Calculated properties

With MACE-MPA-0 (machine-learned potential), we obtain for CsRb₂CeCl₆ [#146] an average volume per atom of 41 Å³/atom.

Calculations on cesium dichlorobromide (CsBrCl₂) [#166] with r2SCAN meta-GGA yield an average volume per atom of 34 Å³/atom.